Simulation summary

a mean-field microkinetic model on r2SCAN+rVV10//rev-vdW-DF2 (worse than guessing on published processes) gives Ni thermal ALD on Ni(111) with Ni(CH2CHCH2)2 as the precursor and H2O2 as the co-reactant (doses: 10 Pa for 2 s then 100 Pa for 10 s, with 5 s purges) (remark: this model missed its lab check; the model has no sink for the precursor's carbon, so any that stays limits growth; self-limited growth, with solid C favoured) a net number of Ni atoms deposited per unit area per cycle at 200 °C of 0.43 atoms/nm². r2SCAN with HSE06 band edges predicts that interstitial Si in MgZnO2 [Pmc21] (an ordered alloy, with the pure elements as reservoirs) (remark: a lower state may be missing; an unsure finite-size correction; not checked against measurements) has an E_form (EF at midgap) of -0.62 eV and a most stable charge state with the Fermi level at midgap of 4 e. LAK on r2SCAN geometries predicts that an O atom (bonded to 3 In and 1 Ga; 2.71 Å from the defect) at an O vacancy holding two H (charge +2; as one H on metal and a hydroxyl; the missing O was bonded to 4 In; nearest metals In at 2.2 Å, In at 2.2 Å, In at 2.2 Å, In at 2.7 Å and In at 3.8 Å) in amorphous indium gallium oxide with an atomic In:Ga ratio of 3:1 (remark: such values missed their lab check; a learned potential made the glass) has a ¹⁷O quadrupole coupling C_Q (eQV_zz/h) of 2.62 MHz. transition-state theory with Eckart tunneling on ωB97M-V//ωB97X-D3(BJ) predicts that the gas-phase reaction Hf(CH3O)(MeCp)2(CH3) + Si(NH2)4 → Hf(CH3O)(MeCp)(CH3)(NH2) + Si(NH2)3(cyclo[C(CH3)CHCHCHCH]) (second reactant: a molecular model of an amino group; surface modeled: silicon nitride) (remark: not checked against measurements; another of the model's groups binds in the highest saddle, which may lie too low) has a log10 of the per-collision reaction probability at 100 °C in the high-pressure limit of -24.8, a log10 of the per-collision reaction probability at 200 °C in the high-pressure limit of -21.2, a log10 of the per-collision reaction probability at 300 °C in the high-pressure limit of -18.9 and a log10 of the per-collision reaction probability at 400 °C in the high-pressure limit of -17.2. r2SCAN+rVV10 predicts that the etch step CF3I(g) → CF3 (on 1 O) + I (on 2 Ga), with the surface's Ga-O formed, and Ga-O and Ga-O parted (CF3I breaking its C-I bond) on bare β-Ga2O3(010) (1.37 nm² cell) (remark: not checked against measurements; the surface is metastable, as it has a lower form) has an energy barrier from the adsorbed reactants to the transition state of 1.51 eV, a ΔE‡ measured from the separated reactants of 0.53 eV and a reverse barrier of 3.84 eV. r2SCAN on HSE06 geometries gives C replacing N neighboring O replacing N (CN–ON) in 2H-AlN (charge -1, spin 1/2, about Cs symmetry, nucleus: Al with 4 N at 1.87 to 1.90 Å, 3.13 Å from the atom with the most spin, mean of 2 alike) (remark: this charge is never the stable one; the isotropic part lacks core polarization) an a_iso(²⁷Al) of 30.1 MHz and a ²⁷Al dipolar hyperfine coupling b (A∥ = a_iso + 2b) of 1.25 MHz. HISS predicts that Au on Si's site next to interstitial vanadium (V, which isn't a vacancy) in diamond cubic Si [Fd-3m] (net spin 2 μB at charge 0 and 3 μB at charge -1) (remark: such barriers missed their lab check, and real ones can be far lower) has a ΔEb for electron capture, q = 0 (classical, from potential energy curves along the configuration coordinate) of 0.35 eV, a Marcus-theory energy barrier to electron capture, initial charge 0 of 0.27 eV and a nonradiative hole capture barrier in the Marcus approximation, charge state -1 before capture of 0.97 eV. LAK on r2SCAN geometries gives a Zn atom (bonded to 3 O; to 4 O without the defect; 3.38 Å from the defect) at an O vacancy holding two H (charge +2; as one H on metal and a hydroxyl; the missing O was bonded to 4 Zn; nearest metals Zn at 1.9 Å, Zn at 1.9 Å, Zn at 2.1 Å, Zn at 3.2 Å and Zn at 3.4 Å) in amorphous In-Zn oxide (In:Zn = 1:3) (remark: such values missed their lab check; a learned potential made the glass) a ⁶⁷Zn quadrupolar coupling constant C_Q of 55.0 MHz.